First-principles data

crystal & symmetry & system & functional & remark & result \\
\hline
Pt₃SeS₅ & R3, no. 146 & - & RPA@r²SCAN & - & formation energy -0.45 eV per atom \\
SbGaO2Se & P4mm & +1.5% biaxial strain in the (001) plane, other dimensions held & r2SCAN & - & median energy of the optical transitions 4.695 eV \\
GaMnAg₂Se₄ & Ama2, no. 40 & - & SevenNet-0 (machine-learned potential) & - & volume 25.9 Å³ per atom \\
Pt₃Ge & P6₃/mmc, no. 194 & - & vdW-DF-cx & doubtful: it includes the strain energy of another functional's geometry & formation energy -0.14 eV per atom \\
CuLi₂SbS₄ & Pc, no. 7 & -1% biaxial strain in the (001) plane & HSE06 & - & computed band gap 2.18 eV \\
Mo₅NbTa₂ & I4/mmm, no. 139 & - & r2SCAN & - & density of states within about 0.2 eV of the Fermi level 0.510 states/eV per atom; shear modulus (Hill average) 102.0 GPa; Young's modulus (Hill average) 268.8 GPa; elastic constant C11 370.3 GPa; elastic constant C12 216.0 GPa; elastic constant C13 150.7 GPa \\
CdBaNH & P6₃mc, no. 186 & - & PET-MAD-S 1.6 (machine-learned potential) & - & lowest optical phonon at the zone centre (negative if imaginary) 42.15 cm⁻¹ \\
Cd₅Zn₃Se₄Te₄ & Cm, no. 8 & - & r2SCAN & - & mean electron effective mass 0.10 electron masses \\
Sr2LaTaO6 & C2/m & -3% biaxial strain in the (001) plane & DD-r²SCANH & - & computed band gap 5.82 eV \\
OsY₂LiO₆ & P2₁/c, no. 14 & - & HSE06 & - & net magnetic moment 0.30 μB per atom \\
In₆NSb₂PAs₂ & Cm, no. 8 & +2.4% biaxial strain in the (001) plane & TM & - & density of states within about 0.4 eV of the Fermi level 0.138 states/eV per atom \\
FeCoGa & I4mm & - & SevenNet-0 (machine-learned potential) & doubtful: it relaxed to a cell whose proportions differ from the given one's by over 8% & shear modulus (Hill average) 37.56 GPa; Young's modulus (Hill average) 103.7 GPa; elastic constant C11 164.1 GPa; elastic constant C12 145.9 GPa; elastic constant C13 124.1 GPa; elastic constant C33 177.3 GPa \\
MnTi2Se4 & C2/m & spins up-up-down & rMS-RPBEl & - & net magnetic moment 0.14 μB per atom \\
GaNiZr₄ & P4/mcc, no. 124 & at 12 GPa & r2SCAN & - & lattice constant a 6.454 Å; lattice constant c 5.120 Å; density 7.683 g/cm³; mean distance to the nearest neighbour 2.651 Å; shortest distance from Ni to its first shell of neighbours 2.560 Å; longest distance from Ni to its first shell of neighbours 2.696 Å \\
VHfAl₂N₄ & R3m, no. 160 & - & PBEsol & - & formation energy -1.39 eV per atom \\
Cu₂NiCoLa₂Si₄ & P4mm, no. 99 & +3% biaxial strain in the (110) plane & PBEsol & - & reflectance at 589 nm 47.15 %; refractive index at 589 nm 2.575; extinction coefficient at 589 nm 2.590; refractive index at 193 nm 1.616; extinction coefficient at 193 nm 2.272 \\